First-principles data

Compound & Space group & Case & Functional & Remark & Highest optical phonon frequency at Γ [1/cm] \\
\hline
Ga4TeSe3 & P3m1 & -1% biaxial strain in the (0001) plane & PBE+D3(BJ) & without LO-TO splitting & 300 \\
MgSc2S4 & Fd-3m & on the lattice of MgIn2S4 & DFT-PBEsol & without LO-TO splitting & 336 \\
ordered Ge$_{0.5}$Sn$_{2.5}$N$_4$ & Pm & - & PET-OMAD-S+D3(BJ) (machine-learned potential) & without LO-TO splitting & 822 \\
LiBiO3 & R-3c & on the lattice of LiNbO3 & MACE-MPA-0 (machine-learned potential) & without LO-TO splitting & 719 \\
CuAu-ordered Ga$_{0.5}$Al$_{0.5}$N & - & +4.5% shear deformation between [110] and [001] & DFT-PBEsol & without LO-TO splitting & 697 \\
MoSTe & R3m & (0001) plane strained biaxially by -1.2% & PBE+D3(BJ) & without LO-TO splitting & 416 \\
CrAl2B2 & Imm2 & - & PET-OMat-S (machine-learned potential) & without LO-TO splitting & 941 \\
half-Heusler TiPtGe & F-43m & -1% biaxial strain in the (111) plane & PET-MAD-S 1.6 (machine-learned potential) & without LO-TO splitting & 257 \\